* W$_{2}$Mo$_{2}$NbCrC$_{6}$ (space group Cm, No. 8), under biaxial strain of -3.6% in the (001) plane, other dimensions fixed: DFT (r2SCAN) mean NN distance 2.109 angstrom, min. W–1NN distance 2.128 angstrom, longest W bond length in the first coordination shell 2.138 angstrom